Q: What does SevenNet-l3i5 (machine-learned potential) give for NiCo₃Zr₂ (R3̄m)?
A: The E_f is -0.36 eV atom⁻¹.

Task: estimate the r2SCAN result for RbBrF (I4/mmm).
Answer: volume 26.7 A^3/atom

Task: estimate the rev-vdW-DF2 result for TeAs₂ (P3̄m1).
Answer: volume 25.0 A^3/atom

Q: What does HISS give for Nb3Pt2 (P63/mmc)?
A: The volume is 19.0 A^3/atom.

Q: What does r2SCAN give for AuCu₅Co₄Hf₆ (Amm2) (uniaxially strained by -1.6% along [001])?
A: The lattice parameter along the a axis is 6.395 Å, the b-axis length is 11.70 Å, the c-axis length is 6.585 Å, the theoretical density is 12.28 g/cm3, the average nearest-neighbor distance ⟨dNN⟩ is 2.553 Å and the shortest Hf–X distance (X in the first shell) is 2.542 Å.

Task: estimate the PET-MAD-S 1.6 (machine-learned potential) result for Pb₂Ti₆O (P3̄m1).
Answer: volume 16.7 A^3/atom

Q: What does HSE06 give for Re3Se2Te4 (P-6m2) (remark: doubtful: it includes the strain energy of another functional's geometry)?
A: The E_f is 0.05 eV atom⁻¹.

Task: estimate the TASK result for PbCaTeO₆ (P312) (same cell size and shape as SrPbTeO₆).
Answer: electron effective mass m* 0.59 m₀

Q: What does rev-vdW-DF2 give for Ge6SnSe8 (R-3) (+1.2% shear strain between [1-100] and [0001])?
A: The elastic strain energy is 0.071 meV atom⁻¹ and the stress in shear is 0.071 GPa.

Q: What does PET-MAD-S 1.6 (machine-learned potential) give for SnCdPb₂Te₄ (Cmmm)?
A: The wavenumber of the lowest-lying optical phonon at the Brillouin zone centre (negative if imaginary) is -25.93 cm⁻¹.

Task: estimate the HSE06 result for ordered MgSe₀.₂₅S₀.₂₅Te₀.₅ (C2).
Answer: calculated bandgap energy 3.26 eV

Q: What does MACE-MPA-0 (machine-learned potential) give for SnMgCu₂STe₃ (Cm)?
A: The volume is 28.1 A^3/atom.